gaseous VOCl2⁻, anion of: dichlorooxovanadium by ωB97M-V//ωB97X-D3(BJ) => ground-state spin multiplicity 3
amorphous Si3N4 with 4.3 NH2 and 4.3 NH per nm², Mo(CO)6 adsorbed on a full inhibitor layer of hexafluoroacetylacetone (enol) (bound by Hhfac + NH2* → C5HO2F6* + NH3; 1.7 per nm²), 1.16 nm² cell by transition-state theory on HSE06-D3(BJ)//r2SCAN+rVV10 (remark: not checked against measurements; one patch of a glass that a learned potential made; the slab has a lower form; with estimated vibrations) => log10 of the rate constant of molecular desorption in s⁻¹ (150 °C) 12.9
polar orthorhombic (Pca21) Hf0.5Zr0.5O2 with Pb on 6.25% of the cation sites and compensating vacancies on 3.12% of the O sites, stress-free, one quasi-random Hf15Zr15Pb2O62 cell by r2SCAN+rVV10 => mean Bader charge of Pb 1.36 e, mean Bader charge of Hf 2.72 e, mean Bader charge of Zr 2.68 e, mean Bader charge of O -1.35 e
bare Ru(0001) slab, reaction Hf(NMe2)4 → Hf(NMe2)3* + NMe2* (Hf(NMe2)4 = tetrakis(dimethylamido)hafnium) at a full inhibitor layer of butanal (bound by butanal → C4H7O* + ½ H2; 3.8 per nm²), less one molecule per cell,, 1.57 nm² supercell, gas pressure 10 Pa by transition-state theory on rev-vdW-DF2//r2SCAN+rVV10 (remark: not checked against measurements; a higher saddle may lie on the way; the inhibitors move aside, over an unknown barrier; with estimated vibrations) => log10 of the rate constant of the reaction from the adsorbed state in s⁻¹ (250 °C) 12.5
thermal ALD of Mo on Mo(110) from MoO2F2, then NH3, then H2, doses: 10 Pa for 2 s then 100 Pa for 10 s then 100 Pa for 10 s, with 5 s purges by a mean-field microkinetic model on rev-vdW-DF2 (worse than guessing on published processes) (remark: this model missed its lab check; saturation is unsure, as dense layers rebuild the surface; no growth of Mo, with solid Mo2N favoured; that may be false, as this functional puts deposition too far uphill) => net Mo growth per cycle (400 °C) 0.00 atoms/nm²
anatase-type TiO2 with 1 Be on the Ti sublattice and 1 Be in interstitial positions per 16 formula units, space group P1, fully optimized lattice, most stable atomic arrangement found, axes referred to ideal anatase with a ≤ b by LDA (remark: not checked against measurements; the cell is polar, so this may be a frozen ferroelectric's response; includes local shifts around the defects) => ionic polarization from formal charges 12.3 μC/cm²
a-Ta2O5 (4.7 OH/nm²), reaction C4H12NOSi* + H2O → C4H13NOSi + OH* at a full inhibitor layer of bis(dimethylamino)dimethylsilane (bound by SiMe2(NMe2)2 + H* → SiC4H12N* + C2H7N; 3.1 per nm²), 1.27 nm² periodic slab model by HSE06-D3(BJ)//r2SCAN+rVV10 (remark: r2SCAN+rVV10 missed its lab check on layers' densities and losses; one patch of a glass that a learned potential made; the slab has a lower form) => reaction energy (from the separated reactants to the adsorbed products) 0.61 eV, reaction energy (from the separated reactants to the separated products) 1.37 eV, desorption energy of the gaseous product 0.76 eV
rearranged form of fluorinated rutile TiO2(110), with terminal F and bridging F, after replacing 3.5 O per nm² by 2 F each, reaction O(surface) + 2 HF(g) → 2 F(surface) + H2O(g), 1.15 nm² cell by RPBE//r2SCAN+rVV10 (remark: not checked against measurements; a rebuilt layer, which a real surface needn't reach; sensitive to the slab's thickness) => mean reaction energy (from zero up to this coverage) -0.67 eV, mean reaction energy (from 2.6 per nm² up to this coverage) -0.14 eV
gas-phase ligand-exchange reaction WOF4 + Al(CH3)3 → WO(CH3)F3 + Al(CH3)2F by r2SCAN-D4//ωB97X-D3(BJ) (remark: not checked against measurements) => reaction enthalpy at 298 K -57.2 kJ/mol
a-In-Ga-O (cation ratio In:Ga = 1:1), Ga atom (neighbours O at 1.87, 1.87 and 1.89 Å; H at 1.56 Å; nearest metal Ga at 3.18 Å; 1.56 Å from the defect) at interstitial H (charge -1; as H on metal; nearest metals Ga at 1.6 Å, Ga at 2.5 Å, Ga at 2.5 Å, In at 2.9 Å and Ga at 3.2 Å) by HSE06 on r2SCAN geometries (remark: such values missed their lab check; a learned potential made the glass; usually not the lowest form at this charge) => quadrupole coupling C_Q of ⁷¹Ga -20.4 MHz, field-gradient asymmetry η 0.31
single Ir atom adsorbed on bare Si(100) in the p(2×2) asymmetric-dimer reconstruction, reacted surface configurations included by rev-vdW-DF2 (remark: the same calculation in r2SCAN+rVV10 missed its lab check; an atom lies within the surface; it reacts with the surface, and a lower structure may well be missing) => binding energy against the free atom (positive if bound) 6.48 eV
ZnF2(110), reaction Zn(TMEDA)* + 2 F* → Zn vacancy + ZnF2(TMEDA)(g) (TMEDA = tetramethylethylenediamine) at a top Zn atom (originally bonded to 5 F), in-plane supercell area: 1.65 nm2 by ωB97M-V//r2SCAN+rVV10 (remark: not checked against measurements) => desorption energy of the etch product 4.66 eV
gas-phase reaction Ge(NH2)2 → Ge(NH2) + NH2 by a collision-limit estimate on r2SCAN-D4//PBE0-D3(BJ) (remark: not checked against measurements) => log10 of an upper bound on the high-pressure rate constant in s⁻¹ (200 °C) -19.6, log10 of an upper bound on the high-pressure rate constant in s⁻¹ (300 °C) -13.1, log10 of an upper bound on the high-pressure rate constant in s⁻¹ (400 °C) -8.6
one Co atom on free-standing monolayer 1T-SnS2 with one S vacancy in the upper face, at the transition state for passing through by r2SCAN+rVV10 => height above the sheet's mid-plane 0.53 Å, Bader charge of Co 0.19 e, Hirshfeld moment of Co 1.43 μB, net spin moment 1 μB, shortest Co-Sn distance 2.42 Å, deformation energy of the sheet 0.94 eV
amorphous InGaZnO_x (In/Ga/Zn molar ratio 2/1/2), O atom (bonded to 2 Ga and 1 Zn; 3.11 Å from the defect) at an O vacancy (charge 0; the missing O was bonded to 1 In, 1 Ga and 1 Zn; nearest metals Zn at 1.7 Å, In at 1.8 Å, Ga at 2.4 Å, Zn at 2.9 Å and In at 3.2 Å) by HSE06 on r2SCAN geometries (remark: such values missed their lab check; a learned potential made the glass) => quadrupole coupling C_Q of ¹⁷O -5.24 MHz
low-density amorphous InGaZnO4 (5.24 g/cm³), O atom (bonded to 1 Ga and 2 Zn; 3.47 Å from the defect) at an O vacancy (charge 0; the missing O was bonded to 1 In, 2 Ga and 1 Zn; nearest metals Zn at 1.7 Å, Ga at 1.8 Å, Ga at 1.9 Å, In at 2.5 Å and Zn at 3.7 Å) by r2SCAN (remark: such values missed their lab check; a learned potential made the glass) => quadrupole coupling C_Q of ¹⁷O 3.89 MHz, field-gradient asymmetry η 0.56